Simulation summary

Compound  Symmetry  System  experiment  Functional  Result
ThOI2  R3m  -  -  MACE-MPA-0+D3(BJ) (machine-learned potential)  isotropic shear modulus μ (Hill approximation) 23.10 GPa; VRH-averaged elastic modulus E 59.91 GPa; c11 122.8 GPa; c12 68.22 GPa; c13 13.59 GPa; c33 59.52 GPa
RhClI₂  -  selenium-for-iodine substitution in a sheet, 1 out of 16  -  r²SCAN+D3(BJ)  total spin magnetic moment of the cell 1 Bohr magnetons; maximum site-projected spin moment 0.433 Bohr magnetons
Li2TlCl3  P-4m2  -  -  HISS  directionally averaged hole effective mass (harmonic mean) 1.740 mₑ; isotropic shear modulus μ (Hill approximation) 10.08 GPa; VRH-averaged elastic modulus E 26.84 GPa; c11 44.97 GPa; c12 13.16 GPa; c13 21.03 GPa
Sn₄CoFe  I422  -  -  PBEsol  ΔEf -0.08 eV atom⁻¹
Fe5CoNi4  P4/mmm  (110) surface, 7.0 Å film  -  r²SCAN+rVV10  net magnetization 1.97 μB per atom
Al₂Cu₂PtRhTi₂  P4̄m2  -  -  PBEsol  electronic DOS in a window of about ±0.4 eV centered on the Fermi energy 0.555 states/eV per atom
In₂Hf  -  (001) film, about 13 Å thick, with zinc in place of the outermost indium  -  HSE06  electronic DOS in a window of about ±0.2 eV centered on the Fermi energy 0.401 states/eV per atom
Sn₂AuNi  Pmmn  -  -  r²SCAN+rVV10  ΔEf -0.14 eV atom⁻¹
Co₂TmGe₂(100)  I4/mmm  3.9 Å thin film  -  SOGGA  surface formation energy 1.88 J/m²
L12 InPt₃  Pm3̄m  iron-for-platinum substitution, 1 out of 24  -  PBEsol  electronic DOS in a window of about ±0.4 eV centered on the Fermi energy 0.662 states/eV per atom; near-EF spin polarization -9.42 %; total spin magnetic moment of the cell 4.664 Bohr magnetons; maximum site-projected spin moment 3.239 Bohr magnetons
Al₂Ti  Cmmm  -  -  vdW-DF3-opt1  electronic DOS in a window of about ±0.4 eV centered on the Fermi energy 0.490 states/eV per atom
Zr7As4  P-1  neutral As vacancy (site 3 of 4), 44-atom cell  -  LDA  electronic DOS in a window of about ±0.4 eV centered on the Fermi energy 0.771 states/eV per atom
VNbLi₂Se₄(112̄0)  P6̄m2  5.1 Å thin film  -  PBEsol  calculated band-gap energy 0.00 eV
Cd₃MgTe₄(010)  Cm  6.9 Å thin film  -  HSE06  IP 6.04 eV
Cu₃MgSr₃  P2₁/m  neutral strontium-site vacancy (6-fold site), periodic cell with 28 atoms  -  r²SCAN  electronic DOS in a window of about ±0.4 eV centered on the Fermi energy 0.551 states/eV per atom
ZnCdMgSe₃(112̄0)  P3m1  10.4 Å thin film  -  LDA  IP 5.97 eV
Bi₂Ga₂Pt₄ZrHf₃  C2  -  -  r²SCAN+D3(BJ)-ATM  ΔEf -0.94 eV atom⁻¹
PtCu3  Pm-3m  Al substituting for Cu, 1 in 24  -  r²SCAN+SOC  ΔE_sub -1.91 eV
zinc blende InAs  -  -  band gap = 0.35 eV (298 K)  HSE06  calculated largest gap near EF 0.374 eV; calculated energy gap between occupied and unoccupied states 0.374 eV
TaMgCaN₃(100)  P2₁/m  11.5 Å thin film  -  r²SCAN  conduction band minimum below the vacuum level 1.88 eV
CuB₂SnO₆  P1̄  neutral boron-site vacancy, periodic cell with 30 atoms  -  vdW-DF-cx  total spin magnetic moment of the cell 2 Bohr magnetons; maximum site-projected spin moment 0.768 Bohr magnetons
Zr₃Sr₂O₈(110)  C2/m  11.2 Å thin film  -  HISS  calculated band-gap energy 5.93 eV
Au2AgTe4  C2/c  neutral Au-on-Ag antisite, 28-atom cell  -  r²SCAN+D3(BJ)  electronic DOS in a window of about ±0.4 eV centered on the Fermi energy 0.364 states/eV per atom
B2 GaRh(110)  -  8.5 Å thin film  -  r²SCAN  average nearest-neighbor distance 2.548 Å; extent of the slab's atomic coordinates along the surface normal 6.628 Å; shortest nearest-neighbor distance 2.505 Å